Compound; Symmetry; Theory; Formation energy per atom [eV/atom]
monoclinic Ba₂GePo₂S₂; P2₁/m; r²SCAN+rVV10; -1.42
CePuBr5; P21/m; r²SCAN+rVV10; -2.03
orthorhombic Ba₈Au₃In₂; Cmmm; r²SCAN; -0.52
cubic MnCoIrAl; F4̄3m; r²SCAN; -0.59
tetragonal Pd₉Pt₂Ag; P4/mmm; r²SCAN; -0.02
rhombohedral Zr₂SbAs; R3m; r²SCAN; -1.09
Fe2Ir9Cu; P4/mmm; r²SCAN; 0.01
rhombohedral Cs₆NpO₆; R3̄; r²SCAN; -2.07